1. CH on Ir(100), lateral cell area: 1.19 nm²: RPBE//rev-vdW-DF2 (remark: the surface itself rearranges; a forced packing, past saturation) adlayer formation energy per adsorbate at 14.3/nm², with gaseous CH4 and H2 as reference states 1.75 eV
2. adlayer of HfCp on Si-terminated HfSi(210) (axes b < c < a), lateral cell area: 2.14 nm²: optB88-vdW//rev-vdW-DF2 (remark: not checked against measurements; at best metastable in rev-vdW-DF2; a forced packing, past saturation) integral formation energy per adsorbate at 5.6 nm⁻², Hf(s)/CH4(g)/H2(g) references 5.34 eV
3. adlayer of NiCp on Al-terminated Ni2Al3(10-11), lateral cell area: 1.21 nm²: r2SCAN+rVV10//rev-vdW-DF2 (remark: not checked against measurements) integral formation energy per adsorbate at 0.8 nm⁻², Ni(s)/CH4(g)/H2(g) references 4.11 eV, integral formation energy per adsorbate at 1.7 nm⁻², Ni(s)/CH4(g)/H2(g) references 4.12 eV, integral formation energy per adsorbate at 2.5 nm⁻², Ni(s)/CH4(g)/H2(g) references 4.25 eV, integral formation energy per adsorbate at 3.3 nm⁻², Ni(s)/CH4(g)/H2(g) references 4.55 eV, integral formation energy per adsorbate at 4.1 nm⁻², Ni(s)/CH4(g)/H2(g) references 5.18 eV
4. surface-bound CH3O on the mixed Co/Si-terminated (110) plane of CoSi2, lateral cell area: 1.21 nm²: r2SCAN+rVV10//rev-vdW-DF2 (remark: not checked against measurements; the surface itself rearranges; at best metastable in rev-vdW-DF2; lies above a mixture of thinner and denser layers in rev-vdW-DF2; may be far too high, as forms that rebuild the surface were set aside) integral formation energy per adsorbate at 12.4 nm⁻² coverage, vs. CH4(g), H2O(g) and H2(g) 0.94 eV
5. CH3C on Rh(100), lateral cell area: 1.16 nm²: r2SCAN+rVV10//rev-vdW-DF2 (remark: the surface itself rearranges; a forced packing, past saturation) adlayer formation energy per adsorbate at 13.8/nm², with gaseous CH4 and H2 as reference states 2.99 eV